Crystal, Symmetry, Method, Theoretical minimum direct band gap [eV]
In2ZnP2Te, Imm2, HSE, 1.55
GdIBr, P63mc, HSE, 1.47